When ordered Na2.5Li0.5AlF6 in R3 is calculated with DFT (r2SCAN), the density is 2.99 g cm⁻³, the energy above the lowest-energy combination of other phases is 17 meV atom⁻¹ and the cohesion energy is 4.64 eV atom⁻¹. We ran r2SCAN+U on tenorite (copper(II) oxide) and found that its thermal-conductivity-weighted median phonon mean free path Λ50 at 300 K (Boltzmann transport, r2SCAN with Hubbard U) is 70.0 nm, its four-phonon scattering fraction for heat-carrying modes at 300 K from the Boltzmann transport equation with r2SCAN+U is 7.5 % and its r2SCAN+U isotope effect P = κ_pure/κ_nat − 1 on the lattice thermal conductivity at 300 K is 2.8 %. We ran DFT (r2SCAN) on a (2-1-13) slab of Cu6SnO3 (copper tin oxide) in R-3 and found that its specific surface energy is 1.1 J/m^2. When AlSiS in R-3m (orbitals: Al S Si) is calculated with r2SCAN+D4, the area-normalized exfoliation energy is 13.2 meV Å⁻², the Al s-projected share of the highest occupied states of the isolated monolayer is 0.00 %, the monolayer VBM Al(p) fraction is 2 %, the S s-projected share of the highest occupied states of the isolated monolayer is 0.00 %, the monolayer VBM S(p) fraction is 0.00 % and the Si s-projected share of the highest occupied states of the isolated monolayer is 0.00 %. When delta-NiIn in Pm-3m is calculated with r2SCAN, for the best-conducting or the mean polarisation (remark: above a zero of ε1 at 1.66 eV that is too damped to count), the energy of the first plasmon for the polarisation of highest conductivity or averaged over polarisations is 12.29 eV. We ran Meep, on r2SCAN with the gap of HSE06 on In2WO6 (indium tungsten oxide) in P321 and found that its wire-grid PER at 248 nm is 24.7 dB and its wire-grid transmission for the passed polarisation at 248 nm is 36 %. We ran DFT (r2SCAN) on LaCoSn in P4/nmm and found that its bulk modulus B is 61 GPa. When Cr3O5 (chromium oxide) in C2/c is calculated with r2SCAN+U, harmonic, the lowest q = 0 optical phonon wavenumber at the r2SCAN+U level (negative for an unstable mode) is 183 cm^-1, the highest Γ-point phonon frequency without LO-TO splitting (r2SCAN+U) is 633 cm^-1, the lowest phonon frequency at cell-doubling wave vectors (r2SCAN+U, negative if imaginary) is 99 cm^-1, the largest imaginary phonon frequency (r2SCAN+U, reported as negative, 0 if none) is 0 cm^-1, the maximum phonon frequency ω_max calculated with r²SCAN+U is 648 cm^-1 and the average vibrational frequency from r2SCAN with a Hubbard U correction is 419 cm^-1. We ran DFT-PBEsol on W9O22N2 in Cmmm and found that its E_form is -2.0 eV atom⁻¹. When CsZnInAs2 (cesium zinc indium arsenide) in I-4m2 is calculated with HSE06, with r2SCAN's spin-orbit correction, the calculated bandgap of the photodiode absorber is 0.64 eV. We ran r2SCAN+rVV10 on Ta3Te4 (tantalum telluride) in P63/m and found that its E_form is -0.3 eV atom⁻¹. When YWB4 (yttrium tungsten boride) in Pbam is calculated with hybrid DFT (HSE06), the calculated electronic band gap is 0.4 eV.